[HSE06] zircon (ZrSiO4), F–P defect pair (F_O–P_Si) (remark: the host may rearrange around F_O(-1)): binding energy of the complex (F_O′ + P_Si^{•} -> (F_O–P_Si)^{×}, positive = bound) = 1.96 eV
[HSE06] LaAgO2 (space group P63/mmc), (10-11) face, terminated by a half-occupied layer of La, with O beneath, from the bulk band edges: EA = 0.4 eV
[r²SCAN+rVV10] Ra(PF6)2 (space group P1): cell volume per atom = 14 Å^3/atom
[r2SCAN] SrY2Si3O10 (space group P21/m), neutral Si vacancy (V_Si), Wyckoff position 4f at (0.3, 0.56, 0.7), in the Si-rich limit: defect formation energy = 12.3 eV
[r2SCAN] GaP (gallium monophosphide), Zn–vacancy defect pair (Zn_Ga–V_Ga) (remark: Zn_Ga–v_Ga can rearrange into a lower defect; v_Ga can rearrange into a lower defect): binding energy of the complex (Zn_Ga′ + V_Ga′′ -> (Zn_Ga–V_Ga)′′′, positive = bound) = -0.42 eV, binding energy of the complex (Zn_Ga′ + V_Ga′′′ -> (Zn_Ga–V_Ga)′′′′, positive = bound) = -0.99 eV
[HSE06] Zn2Si2SbAs3 (space group C2), C on Sb's site: acceptor ionization energy (0/-1) = 0.02 eV, trap depth Ec − Et (0/-1) = 1.36 eV
[r²SCAN with HSE06 band edges] Cu2MgSnSe4 (space group I-4), Cr on Sn's site, in the growth that favours it most (remark: further charges may be stable): defect formation energy E^f for a mid-gap Fermi level = 1.03 eV
[r²SCAN with HSE06 band edges] BaPd(SO4)2 (space group C2/m), Pd vacancy (V_Pd), growth conditions most conducive to defect formation (remark: further charges may be stable): defect formation energy at the valence band maximum (q = -1) = 2.97 eV, defect formation energy at the valence band maximum (q = -2) = 5.67 eV